HfO2 in non-crystalline form, reaction Hf-O + H2S → Hf-SH + H-O of one molecule with one Hf-O bond, at one 2.08 Å bond selected for low transition-state and product energies, attacked Hf coordinated by 6 O, leaving O by 3 Hf, Hf–O–Hf angles of 106° and 147° to the breaking bond by r²SCAN+rVV10 (remark: barely checked against measurements; a learned potential made the glass; other bonds change too; probably about 0.2 eV too low, to judge by coupled cluster on molecules; the search is unsure in glasses with a metal; the highest of 2 saddles; the attacked bond doesn't fully break; a higher saddle may lie on the way) -> transition-state energy relative to the gas-phase molecule and pristine glass 1.54 eV, barrier height from the molecule's lowest-energy configuration adjacent to the bond 1.21 eV
zinc-blende BN, hydrogen interstitial next to boron-site magnesium, charge -1, spin 1/2, about C3v symmetry, nucleus: N with 4 B at 1.56 to 1.57 Å, 3.09 Å from the atom with the most spin by r²SCAN on HSE06 geometries (remark: this charge is never the stable one) -> quadrupolar coupling constant CQ for nitrogen-14 -0.01 MHz, spin-up minus spin-down electron count in the atom's Voronoi cell 0.002 electrons
Al(C2H5)3* → Al(C2H5)2* + C2H5* on the Al/Co-terminated CoAl(110) surface with 14.3 preadsorbed Al atoms/nm², periodic surface cell of 0.91 square nanometres by harmonic transition-state theory on r²SCAN+rVV10//rev-vdW-DF2 (remark: the same calculation in rev-vdW-DF2 missed its lab check on clean surfaces' barriers; an adsorbed state may be short-lived; it may split as it lands; the saddle has no imaginary mode on a rigid slab; the slab's lower magnetic state isn't used; may be too fast, as any rise to the separated fragments isn't counted) -> log10 of the forward rate coefficient in s⁻¹ at 200 °C 12.5, log10 of the forward rate coefficient in s⁻¹ at 300 °C 12.6, log10 of the forward rate coefficient in s⁻¹ at 400 °C 12.6
reaction AlH(hfac)* → Al(hfac)* + H* on Cu(111), hfac: hexafluoroacetylacetonate by harmonic transition-state theory on RPBE//rev-vdW-DF2 -> log10 of the forward rate coefficient in s⁻¹ at 200 °C 13.0, log10 of the forward rate coefficient in s⁻¹ at 300 °C 13.1, log10 of the forward rate coefficient in s⁻¹ at 400 °C 13.1, log10 of the backward rate constant in site⁻¹ s⁻¹ at 300 °C and unit coverages 10.6
wurtzite GaN in P6_3mc, gallium-site gold, charge 0, spin 1, about Cs symmetry, nucleus: N with 3 Ga at 1.93 to 1.95 Å and 1 Au at 2.20 Å, 2.2 Å from the atom with the most spin, mean of 2 alike by r²SCAN on HSE06 geometries (remark: the ground state is unsure; in a test radical the isotropic part was over 25% off the all-electron value) -> isotropic ¹⁴N hfcc 22.7 MHz, ¹⁴N dipolar HFCC A_dip (A∥ = A_iso + 2A_dip) 9.35 MHz
θ-Al2O3 in C2/m, Hf on Al's site next to a vacancy of Al, charge -1, spin 1/2, on the Al site with 4 O at a mean 1.77 Å and the Al site with 6 O at a mean 1.93 Å, about Cs symmetry, nucleus: Al with 6 O at 1.80 to 2.08 Å, part of the defect, 6.32 Å from the atom with the most spin by r²SCAN on HSE06 geometries (remark: the isotropic part lacks core polarization) -> isotropic component of the aluminum-27 hyperfine interaction -0.15 MHz, ²⁷Al dipolar hyperfine coupling b (A∥ = a_iso + 2b) 0.07 MHz
polar orthorhombic HfO2 (space group Pca2_1) with 6.25% of the cations replaced by Sc and 3.12% by Mo, no applied stress, one SQS realization with cell contents Hf29Sc2MoO64 by r²SCAN (remark: not checked against measurements) -> a lattice parameter 5.247 Å, b 5.021 Å, c 5.055 Å
a-Ga-Zn-O (cation ratio Ga:Zn = 5:1), Ga atom (neighbours O at 1.86, 1.90 and 1.91 Å; H at 1.54 Å; nearest metal Zn at 3.09 Å; 1.54 Å from the defect) at interstitial H (charge -1; as H on metal; nearest metals Ga at 1.5 Å, Ga at 2.7 Å, Ga at 2.8 Å, Ga at 3.2 Å and Zn at 3.4 Å) by r²SCAN ΔSCF (remark: not checked against measurements; a learned potential made the glass; usually not the lowest form at this charge; without the cell's charged background, about 0.2 eV higher per unit of positive charge) -> XPS chemical shift ΔEb of the Ga 2p level relative to its mean in the defect-free film 0.15 eV
gaseous Mo(CF3)Cl5, name: pentachloro(trifluoromethyl)molybdenum by G0W0@ωB97X-D3(BJ)//ωB97X-D3(BJ) (remark: not checked against measurements) -> binding energy of occupied level 1, counted from the highest, with levels of like energy grouped 10.5 eV, binding energy of occupied level 2, counted from the highest, with levels of like energy grouped 11.1 eV, binding energy of occupied level 3, counted from the highest, with levels of like energy grouped 11.3 eV, binding energy of occupied level 4, counted from the highest, with levels of like energy grouped 11.5 eV, binding energy of occupied level 5, counted from the highest, with levels of like energy grouped 11.8 eV, binding energy of occupied level 6, counted from the highest, with levels of like energy grouped 12.0 eV
a-In-Ga-O (cation ratio In:Ga = 1:5), O atom (of a hydroxyl; neighbours Ga at 1.87 Å (which has 4 O), In at 2.19 Å (5 O); H at 0.999 Å; 1.0 Å from the defect) at interstitial H (charge +1; as a hydroxyl; nearest metals Ga at 2.4 Å, In at 2.6 Å, Ga at 2.7 Å, Ga at 2.9 Å and Ga at 3.0 Å), broadened by 1 eV, energy scale aligned to the experimental peak of ZnO by r²SCAN with a full core hole (remark: not checked against measurements; a learned potential made the glass) -> O K-edge XANES peak cross-section (only peak) 1.65 Mb
Mo in Im-3m, free-standing 4.91 nm thick (110) film, 22 atomic layers, 300 K, current along [1-1-1], by projection on atomic spheres by r²SCAN -> layer-resolved ballistic conductance fraction (layer 1 from the top) 7.2 %, layer-resolved ballistic conductance fraction (layer 2 from the top) 3.9 %, layer-resolved ballistic conductance fraction (layer 3 from the top) 4.2 %, layer-resolved ballistic conductance fraction (layer 4 from the top) 4.2 %, layer-resolved ballistic conductance fraction (layer 5 from the top) 4.2 %, layer-resolved ballistic conductance fraction (layer 6 from the top) 4.3 %
cubic ordered In0.25Al0.75P in P-43m, aluminum-site niobium, alloy with ordered site occupancies by DD-RSH-CAM -> ZPL of the conduction-band-to-defect transition (initial charge state +1) 1.48 eV, Franck–Condon shift for electron capture at charge +1 0.18 eV, mean phonon energy ħω for electron capture at q = +1 41 meV, lower limit of the Huang-Rhys parameter for electron capture at q = +1 4.5, classical electron capture barrier for charge state +1 2.32 eV, luminescence band maximum for radiative capture of an electron by the defect with charge +1 1.30 eV
pristine (010) facet of β-phase Ga2O3, Si atom (in H5Si2; bonded to 3 H and Si) of reacted Si2H6 (split into H5Si2 (on O) and H (on Ga)), surface coverage 0.73 nm⁻² by HSE06 ΔSCF on r²SCAN+rVV10 geometries (remark: not checked against measurements; the surface is metastable, as it has a lower form; other products may be lower) -> Si 2p3/2 XPS chemical shift referenced to the Si atom bonded to Si and 3 H in the free Si2H6 molecule 0.36 eV
an O vacancy with added F near the interface of monoclinic HfO2(001) on amorphous SiO2, 0.6 Å into the amorphous SiO2 from interface 1 by HISS (remark: one site in one model; shallow levels aren't counted; includes a wider rearrangement of the stack; its depth differs with its charge) -> favoured charge state with the Fermi level at the valence band edge of monoclinic HfO2 1 e, most stable charge state with the Fermi level at the conduction-band minimum of monoclinic HfO2 -1 e
low-density amorphous structure of InGaZnO4 at 5.24 grams per cubic centimetre, metal with a share of the trapped electrons at interstitial H (charge -1; with two electrons trapped on metals) by HSE06 ΔSCF on r²SCAN geometries (remark: not checked against measurements; a learned potential made the glass; most sites include a lasting rearrangement of the glass; most sites are probably less stable than at charge +1) -> site-to-site variation (1σ) in the Ga 2p core-level shift across the 11 sites where the atom in question is Ga 0.18 eV
Mn2/Ag(111), putative global minimum, unreacted with the surface by GGA-PBEsol (remark: the same calculation in r2SCAN+rVV10 missed its lab check; a cluster changed between flat and heaped in this method; its magnetic state differs between methods) -> binding energy per atom relative to isolated adatoms (positive = bound) 0.12 eV, ΔE for detaching one adatom to infinite separation on the surface 0.23 eV, cohesive energy per atom of the adsorbed cluster, including its bonding to the surface, vs. free atoms (positive = bound) 2.42 eV
additional Ar atom in a-Ti35Si22N43, in one cell, at the most stable site, with nearby atoms Ti 2.83, N 2.90, N 2.91, N 3.03, Ti 3.15, N 3.21, Si 3.25, Ti 3.46 Å away, without zero-point energy by PBEsol on rescaled r²SCAN geometries (remark: not checked against measurements; a learned potential made the glass) -> dissolution energy at the most stable site per atom, from Ar gas 0.72 eV
tetragonal (P42/nmc) phase of Hf0.5Zr0.5O2 with cation-site Sc on 6.25% of cation sites and anion-site H on 3.12% of anion sites, no applied stress, one SQS realization with cell contents Hf15Zr15Sc2O62H2 by HSE06 on r²SCAN+rVV10 geometries (remark: not checked against measurements) -> highest occupied level relative to that of the polar Pca2_1 phase, aligned at the anions 0.04 eV, CBM relative to the polar Pca21 phase's CBM, anion-aligned -0.20 eV
the reaction Si3H8* → SiH3SiH2* + SiH3* on Si-terminated CoSi2(111) precovered with 3.6 CO per nm², 1.12 nm² cell by harmonic transition-state theory on optB88-vdW//rev-vdW-DF2 (remark: the same calculation in rev-vdW-DF2 missed its lab check on clean surfaces' barriers; an adsorbed state may be short-lived) -> log10 of the backward rate constant in site⁻¹ s⁻¹ at 300 °C and unit coverages -1.9
Sn(NMe2)4 adsorbed on fluorinated bixbyite In2O3(111), with 3.4 bridging F per nm², coverage 0.56 per nm², intact by r²SCAN+rVV10 (remark: a bond of the surface opens) -> sum of the net atomic Bader charges over the adsorbate 0.29 e, VL shift upon adsorption -0.82 eV
SiH3(NMe2) adsorbed on Co(0001), with a full layer of H in fcc hollows, undissociated, 1.19 molecules/nm² by rev-vdW-DF2 (remark: not checked against measurements) -> E_ads (negative for stable adsorption) -0.50 eV
gaseous Ni(NMe2), name: (dimethylamido)nickel by G0W0@ωB97X-D3(BJ)//ωB97X-D3(BJ) (remark: not checked against measurements) -> binding energy of occupied level 7, counted from the highest, with levels of like energy grouped 9.0 eV, binding energy of occupied level 8, counted from the highest, with levels of like energy grouped 10.6 eV, binding energy of occupied level 9, counted from the highest, with levels of like energy grouped 11.3 eV, binding energy of occupied level 10, counted from the highest, with levels of like energy grouped 11.6 eV, binding energy of occupied level 11, counted from the highest, with levels of like energy grouped 12.6 eV, binding energy of occupied level 12, counted from the highest, with levels of like energy grouped 13.3 eV
rocksalt-structured AlN with 12.5% of its cation sites taken by Mg and 12.5% by Ge, no applied stress, one SQS realization with cell contents Al36Mg6Ge6N48 by r²SCAN (remark: not checked against measurements) -> a lattice parameter 4.086 Å
Nb in place of one Ru atom 4.6 Å below the Ru(10-10) surface by RPBE on rescaled rev-vdW-DF2 geometries (remark: the same calculation in rev-vdW-DF2 missed its lab check on pure metals) -> substitutional formation energy E_form (Nb supplied by solid niobium, Ru removed to solid ruthenium) -0.59 eV